[r²SCAN] orthorhombic TaPt5 (space group Cmmm, orthorhombic), NM calculation: mean atomic volume = 16 Å^3/atom
[r²SCAN] (1 0 -5)-oriented monoclinic Hg3Zn7Si10As20 surface (space group C2, monoclinic): surface energy per unit area = 0.7 J/m2